Computed values

Compound & Symmetry & Functional & Mean distance from W to its 6 nearest neighbours [Å] \\
\hline
ZrWSe$_{4}$ & Cm, No. 8 & r2SCAN+D3(BJ) & 2.563 \\